DFT results

C10H10N6 (space group P-1) | r2SCAN+rVV10 | m*_DOS (electrons) 8.0 mₑ | Nc at 300 K 5.7e+20 cm⁻³ | splitting between the lowest and second-lowest conduction bands 0.00 eV | effective hole mass 4.5 mₑ | hole DOS mass mdh 8.6 mₑ | Nv at 300 K 6.4e+20 cm⁻³
ZrNiPd₂ (space group P4/mmm) | r2SCAN | V/N 15.0 Å^3/atom
Li₅V₂N₅ (space group C2/m) | r2SCAN | E_form -0.95 eV/atom
Cs₂Ac₂USe₆ (space group C2/m) | r2SCAN+rVV10 shifted to the HSE06 gap | index of refraction at 589 nm for light polarized perpendicular to the ab-plane 2.04 | refractive index na at 589 nm 2.18 | refractive index for 589 nm light polarised parallel to the b-axis 2.18
BaPtBiAs (space group Cmcm) | r2SCAN+rVV10 | E_form -0.85 eV/atom
Sr2La2MgMnO8 (space group C2/m) | r2SCAN+U | stiffness matrix element C11 248 GPa | stiffness matrix element C12 89.9 GPa | stiffness matrix element C13 90.3 GPa | stiffness matrix element C22 264 GPa | stiffness matrix element C23 69.2 GPa | stiffness matrix element C33 261 GPa
C₁₁H₁₉NO₆ (space group P1̄) | r2SCAN+rVV10 shifted to the HSE06 gap | long-wavelength limit of the optical refractive index n∞ 1.59 | high-frequency relative permittivity 2.53 | refractive index at a wavelength of 589 nm 1.60 | Δn (long-wavelength limit) 0.069 | birefringence Δn at 589 nm 0.072 | Abbe number (νd) 67
Ba₃GaSn₃ (space group C2/m) | r2SCAN | resistivity–mean free path product along the worst axis 206 ×10⁻¹⁶ Ω m²
Ba₂RhIn (space group Amm2) | r2SCAN | optical absorption per unit volume of a small spherical particle in water between 400 and 700 nm 24 μm²/μm³ | optical absorption per unit volume of a small spherical particle in water between 700 and 1350 nm 6.5 μm²/μm³
TlIn2Br3 (space group P21/m) | HSE06 | calculated energy gap 2.09 eV
CaB₅O₈(OH)·H₂O (space group P2₁/c) | r2SCAN+rVV10 | in-plane electron effective mass 0.68 mₑ | m*_DOS (electrons) 0.73 mₑ | Nc at 300 K 1.6e+19 cm⁻³ | splitting between the lowest and second-lowest conduction bands 0.02 eV | effective hole mass 6.7 mₑ | in-plane hole effective mass 6.7 mₑ
Y2CuSb (space group Amm2) | r2SCAN | resistivity–mean free path product along the worst axis 87.3 ×10⁻¹⁶ Ω m²
Ca₂Au₂In₃Ga (space group Cm) | r2SCAN | electronic density of states N(EF) with SO coupling 0.28 per eV per atom
Cu₂MnSnTeSe₃ (space group Cm) | r2SCAN+rVV10 shifted to the HSE06 gap | calculated excess of the optical onset over the energy gap 0.03 eV | photon energy at which the direct absorption coefficient reaches 10 μm⁻¹ 1.55 eV | direct optical absorption coefficient α at λ = 589 nm 21 per μm | limiting efficiency of a 0.5-micrometre-thick solar cell based on the direct absorption spectrum 26.2 %
Li₄SnGeO₆ (space group C2) | r2SCAN | calculated energy gap 4.54 eV
HfRh3Ga2 (space group P-3m1) | r2SCAN | occupation n_4p per Ga atom 2.2 | occupied Ga 4p band center relative to the Fermi level -4.37 eV